DFT results

| compound | case | method | remark | Fermi contact coupling A_iso of ¹⁷O [MHz] | ¹⁷O hyperfine coupling Axx (smallest-magnitude principal value) [MHz] | principal value of A(¹⁷O) with the second-largest magnitude [MHz] | ¹⁷O hyperfine principal value (largest in magnitude) [MHz] |
|---|---|---|---|---|---|---|---|
| amorphous form of InGaZnO4 | O atom (neighbours Ga at 1.82 Å (which has 4 O), Zn at 1.90 Å (4 O), Zn at 1.92 Å (3 O); 2.51 Å from the defect) at an O vacancy holding two H (charge +1; as two H on metals; the missing O was bonded to 3 In and 1 Zn; nearest metals Zn at 1.7 Å, In at 2.3 Å, In at 2.3 Å, In at 2.5 Å and Zn at 3.0 Å) | HSE06 on r2SCAN geometries | a learned potential made the glass; the structure isn't a minimum in HSE06; this form is never the stable one in HSE06 | -27.5 | -18.1 | -18.4 | -46.1 |